Calculated properties

Crystal; Case; Method; Average Bader charge per Sn atom [e]; Average Bader charge per Zr atom [e]; Average Bader charge per O atom [e]
antipolar orthorhombic (Pbca) ZrO2 with Sn on 6.25% of the cation sites; clamped to the polar phase's (001) plane at 0% biaxial strain, in its own lowest orientation, one quasi-random Zr30Sn2O64 cell; r²SCAN+rVV10; 2.60; 2.69; -1.34